Simulation summary

When ordered Mg0.5Hg0.5S in P-4m2 (keeping the CdHgS2 lattice) is calculated with PBEsol, the bulk modulus is 47 GPa.